Computed values

Within r2SCAN+SOC, Sn substituting for Pb in Yb2Au2Pb in P4/mbm (1 in 6) (remark: doubtful: the average over energy may be far from the value at the Fermi level itself, and can even change the other way) is found to have an average DOS within approximately ±0.4 eV of the Fermi level of 3.853 states/eV per atom.
Within LDA (VWN), nickel arsenide (Ni5As) in C2/m is found to have an average DOS within approximately ±0.4 eV of the Fermi level of 1.291 states/eV per atom.
Within HISS, a neutral Ti vacancy (site 2 of 2) in titanium vanadium carbide (Ti3VC3) in Cmcm (28-site supercell) is found to have an average DOS within approximately ±0.4 eV of the Fermi level of 0.381 states/eV per atom.
Within r2SCAN+rVV10, a Pt atom occupying a Ni lattice site (site 1 of 2) in zirconium nickel phosphide (Zr2Ni2P3) in P-1 (sublattice concentration 1/8) is found to have an average DOS within approximately ±0.4 eV of the Fermi level of 0.421 states/eV per atom.
A neutral Co-on-Si antisite defect in cobalt titanium silicide (CoTi2Si2) in P4/mbm (30-site supercell) was studied in DFT (PBEsol), where its average DOS within approximately ±0.4 eV of the Fermi level equals 0.636 states/eV per atom.
calcium platinum palladium silicide (Ca2PtPd3Si4) in C222 was studied in r2SCAN meta-GGA, where its average DOS within approximately ±0.4 eV of the Fermi level equals 0.409 states/eV per atom.
Within BEEF-vdW, a neutral Mo-on-Ta antisite in TaMoCo4Pt2 in Amm2 (32-atom cell) is found to have an average DOS within approximately ±0.4 eV of the Fermi level of 0.841 states/eV per atom, a spin polarization ratio near the Fermi energy of -13.74 %, a M_tot per cell of 10.51 μB and a maximum local spin moment of 0.847 μB.
Within DFT (PBEsol), a Se atom occupying a Cl lattice site in lanthanum gallium chloride (La3Ga4Cl) in I4/mcm (sublattice concentration 1/4) is found to have an average DOS within approximately ±0.4 eV of the Fermi level of 0.401 states/eV per atom.
Within DFT (PBEsol), a Ni atom occupying an Au lattice site in intermetallic Mg4La2PdAu in Amm2 (sublattice concentration 1/4) is found to have an average DOS within approximately ±0.4 eV of the Fermi level of 0.605 states/eV per atom.
Zr substituting for Ca in Sr2Ca6Ir in Fm-3m (1 in 24) was studied in DFT (PBEsol), where its average DOS within approximately ±0.4 eV of the Fermi level equals 0.948 states/eV per atom.
titanium niobium tungsten nitride (TiNbW2N4) in Amm2 was studied in DFT (PBEsol), where its average DOS within approximately ±0.4 eV of the Fermi level equals 0.276 states/eV per atom.
Within DFT (PBEsol), barium manganese silicide (Ba2MnSi3) in Fmmm is found to have an average DOS within approximately ±0.4 eV of the Fermi level of 0.615 states/eV per atom, a spin polarization ratio near the Fermi energy of -27.77 % and a maximum local spin moment of 3.447 μB.
Within r2SCAN meta-GGA, a neutral Te vacancy in ordered InTe0.5Se0.5 in R-3m (28-site supercell) is found to have an average DOS within approximately ±0.4 eV of the Fermi level of 0.327 states/eV per atom.
A Ru atom occupying a Fe lattice site in CsCl-type iron monoaluminide (sublattice concentration 1/16) was studied in v2-sregTM (remark: doubtful), where its average DOS within approximately ±0.4 eV of the Fermi level equals 1.015 states/eV per atom, its spin polarization ratio near the Fermi energy equals -51.30 %, its M_tot per cell equals 13.43 μB and its maximum local spin moment equals 1.450 μB.
Within HISS, ordered Hf0.5Zr0.5Zn2 in F-43m is found to have an average DOS within approximately ±0.4 eV of the Fermi level of 0.816 states/eV per atom.
Within WC, a N atom occupying an O lattice site in zirconium aluminum oxide (Zr3Al2O) in P4_132 (sublattice concentration 1/4) is found to have an average DOS within approximately ±0.4 eV of the Fermi level of 0.574 states/eV per atom.